First-principles data

binary-encounter-Bethe (BEB) theory on Hartree-Fock orbitals with an ωB97M-V threshold gives gaseous VH(OEt)3 (name: triethoxohydridovanadium) (remark: not checked against measurements) a total EI cross section (8 eV) of 0.0211 Å², a total EI cross section (10 eV) of 0.180 Å², a total EI cross section (12 eV) of 0.347 Å², a total EI cross section (15 eV) of 1.87 Å², a total EI cross section (20 eV) of 6.44 Å² and a total EI cross section (30 eV) of 14.0 Å². binary-encounter-Bethe (BEB) theory on G0W0 levels//ωB97X-D3(BJ) predicts that gaseous TiCpBr (name: bromo(cyclopentadienyl)titanium) (remark: not checked against measurements) has a total EI cross section (8 eV) of 0.0886 Å², a total EI cross section (10 eV) of 0.485 Å², a total EI cross section (12 eV) of 2.11 Å², a total EI cross section (15 eV) of 4.82 Å², a total EI cross section (20 eV) of 9.24 Å² and a total EI cross section (30 eV) of 15.2 Å². binary-encounter-Bethe (BEB) theory on G0W0 levels//ωB97X-D3(BJ) gives gaseous PtMe2(PMe3) (name: dimethyl(trimethylphosphine)platinum) (remark: not checked against measurements) a total EI cross section (8 eV) of 0.0508 Å², a total EI cross section (10 eV) of 1.42 Å², a total EI cross section (12 eV) of 3.03 Å², a total EI cross section (15 eV) of 6.59 Å², a total EI cross section (20 eV) of 13.3 Å² and a total EI cross section (30 eV) of 22.2 Å². binary-encounter-Bethe (BEB) theory on G0W0 levels//ωB97X-D3(BJ) gives gaseous LaH (name: lanthanum monohydride) (remark: not checked against measurements; spin-contaminated) a total EI cross section (8 eV) of 2.38 Å², a total EI cross section (10 eV) of 4.06 Å², a total EI cross section (12 eV) of 5.59 Å², a total EI cross section (15 eV) of 7.17 Å², a total EI cross section (20 eV) of 8.59 Å² and a total EI cross section (30 eV) of 9.53 Å².